{"formula": "CuGa3Sb2Te2", "sg": "P-4m2, No. 115", "xc": "MVS", "calculated min. direct gap [eV]": 1.050}
{"formula": "TiNb2", "sg": "Cmcm, No. 63", "xc": "PET-MAD-S 1.6 (machine-learned potential)", "ΔHf [eV atom⁻¹]": 0.05}